Computed values

crystal & space group & theory & remark & result \\
\hline
AgLi$_{2}$PSeS$_{3}$ & Cm, monoclinic & r2SCAN meta-GGA & - & hole effective mass (harmonic mean over directions) 1.063 m_e; maximum zone-centre vibrational frequency of the computational cell 524.2 1/cm; formation energy referenced to the I$\bar{4}$2m phases of Li$_{2}$AgPS$_{4}$ and Li$_{2}$AgPSe$_{4}$ 2.348 meV per atom \\
Sr3In2O5Se & P4/mmm & DFT (PBEsol) & doubtful & hole effective mass (harmonic mean over directions) 1.095 m_e \\
CuMgP & P6$_{3}$mc, hexagonal & OFR2 & - & hole effective mass (harmonic mean over directions) 0.262 m_e; energy relative to the F$\bar{4}$3m phase -19.60 meV per atom \\
Ir$_{4}$P$_{4}$TeSe$_{3}$ & R3, rhombohedral & mBEEF & - & hole effective mass (harmonic mean over directions) 0.551 m_e \\
Rb2TlKH4 & Cmmm & DFT-LDA & - & hole effective mass (harmonic mean over directions) 0.870 m_e \\
trigonal AlLiSe2 & No. 164 & DFT (PBEsol) & - & hole effective mass (harmonic mean over directions) 0.463 m_e; Hill-averaged shear modulus G$_{H}$ 33.87 GPa; Hill-averaged Young's modulus 83.92 GPa; elastic stiffness constant C$_{11}$ 126.9 GPa; elastic stiffness constant C$_{12}$ 42.31 GPa \\
Sr3In2As4 & C2/m & r2SCAN meta-GGA & doubtful & hole effective mass (harmonic mean over directions) 0.432 m_e \\
ZnCaSbH & R$\bar{3}$m, rhombohedral & r2SCAN meta-GGA & - & hole effective mass (harmonic mean over directions) 0.179 m_e \\